Formula	Space group	System	Theory	Remark	Result
ZrTa₂SiC₂	P6₃mc, #186	lattice parameters set to ZrTa₂AlC₂ values	r²SCAN	-	phonon resistivity ρph perpendicular to c at T = 300 K 76.42 μΩ·cm; phonon-limited electrical resistivity ρc at 300 K 94.15 μΩ·cm; λe-ph 0.997; electron mean free path at 300 K 2.470 nm
HfZr₅C₃N₃	P3m1, #156	lattice parameters set to HfNb₅C₃N₃ values	r²SCAN	-	phonon resistivity ρph perpendicular to c at T = 300 K 21.65 μΩ·cm; phonon-limited electrical resistivity ρc at 300 K 18.10 μΩ·cm; λe-ph 0.304; electron mean free path at 300 K 10.70 nm
LuNiSiN	P4/nmm, #129	-	r²SCAN	-	phonon resistivity ρph perpendicular to c at T = 300 K 25.99 μΩ·cm; phonon-limited electrical resistivity ρc at 300 K 27.84 μΩ·cm; λe-ph 0.325; electron mean free path at 300 K 7.830 nm
SrRuGa₃	I4mm, #107	-	r²SCAN	-	phonon resistivity ρph perpendicular to c at T = 300 K 33.59 μΩ·cm; phonon-limited electrical resistivity ρc at 300 K 56.58 μΩ·cm; λe-ph 0.628; electron mean free path at 300 K 4.507 nm
BaGa3Si	I4mm	-	r²SCAN	-	phonon resistivity ρph perpendicular to c at T = 300 K 10.16 μΩ·cm; phonon-limited electrical resistivity ρc at 300 K 72.12 μΩ·cm; λe-ph 0.255; electron mean free path at 300 K 17.01 nm
ZrAu	P4/mmm, #123	lattice parameters set to TiAu values	GGA-PBEsol	-	phonon resistivity ρph perpendicular to c at T = 300 K 8.085 μΩ·cm; phonon-limited electrical resistivity ρc at 300 K 9.255 μΩ·cm; λe-ph 0.468; electron mean free path at 300 K 7.921 nm
Ti₃WIn₂	P4/mmm, #123	-	r²SCAN	-	phonon resistivity ρph perpendicular to c at T = 300 K 70.97 μΩ·cm; λe-ph 0.455; electron mean free path at 300 K 3.393 nm
Ta₃In	P4/mmm, #123	+1.6% uniaxial strain parallel to [001]	GGA-PBEsol	-	phonon resistivity ρph perpendicular to c at T = 300 K 21.13 μΩ·cm; phonon-limited electrical resistivity ρc at 300 K 52.10 μΩ·cm; λe-ph 0.313; electron mean free path at 300 K 6.747 nm
Sr₂RhAl	R3m, #160	-	r²SCAN	-	phonon resistivity ρph perpendicular to c at T = 300 K 16.43 μΩ·cm; phonon-limited electrical resistivity ρc at 300 K 36.69 μΩ·cm; λe-ph 0.275; electron mean free path at 300 K 10.62 nm
TaSn2	I4/mcm	-	GGA-PBEsol	-	phonon resistivity ρph perpendicular to c at T = 300 K 30.87 μΩ·cm; phonon-limited electrical resistivity ρc at 300 K 19.23 μΩ·cm; λe-ph 0.635; electron mean free path at 300 K 5.508 nm
MgRh5	P-62m	on the lattice of MgCu5	GGA-PBEsol	-	phonon resistivity ρph perpendicular to c at T = 300 K 20.78 μΩ·cm; phonon-limited electrical resistivity ρc at 300 K 13.93 μΩ·cm; λe-ph 0.179; electron mean free path at 300 K 8.467 nm
Ca₂PdCuP₂	P6̄m2, #187	-	r²SCAN	-	phonon resistivity ρph perpendicular to c at T = 300 K 14.28 μΩ·cm; λe-ph 0.275; electron mean free path at 300 K 12.81 nm
Ta₂Ti₃Ge	R3̄m, #166	lattice parameters set to Ta₂V₃Ge values	GGA-PBEsol	doubtful	phonon resistivity ρph perpendicular to c at T = 300 K 169.6 μΩ·cm; phonon-limited electrical resistivity ρc at 300 K 157.2 μΩ·cm; λe-ph 1.639; electron mean free path at 300 K 0.756 nm
Hf2CCd	R3m	on the lattice of Hf2CSn	GGA-PBEsol	-	phonon resistivity ρph perpendicular to c at T = 300 K 29.29 μΩ·cm; phonon-limited electrical resistivity ρc at 300 K 103.9 μΩ·cm; λe-ph 0.582; electron mean free path at 300 K 4.567 nm
SrAgLiSi2	I-4m2	on the lattice of SrAgCuSi2	GGA-PBEsol	-	phonon resistivity ρph perpendicular to c at T = 300 K 17.76 μΩ·cm; phonon-limited electrical resistivity ρc at 300 K 11.94 μΩ·cm; λe-ph 0.362; electron mean free path at 300 K 9.549 nm
LaScPt2Zn	I-4m2	-	r²SCAN	-	phonon resistivity ρph perpendicular to c at T = 300 K 46.81 μΩ·cm; phonon-limited electrical resistivity ρc at 300 K 58.87 μΩ·cm; λe-ph 0.624; electron mean free path at 300 K 3.328 nm